## C4H8N2S2 [C2/c]
r²SCAN+rVV10 results
remark: doubtful
harmonic mean of the directional hole effective masses: 4.282 m₀

## C32H30O8S2 [P-1], 1.5 GPa
LDA results
harmonic mean of the directional hole effective masses: 5.151 m₀